{"compound": "AgAlTe2", "space_group": "I-42d", "system": "-0.8% biaxial strain in the (110) plane", "method": "AM05", "computed direct gap Eg,dir [eV]": 1.159, "expt.": "unstrained AgAlTe2 (chalcopyrite, I-42d): band gap = 2.2 eV"}